In4SeS3 [Pm], +2.4% shear strain between [001] and [010]
functional: GGA-PBEsol
remark: doubtful: the k-points may have missed a band edge, or a crossing of bands
mean electron effective mass: 0.31 electron masses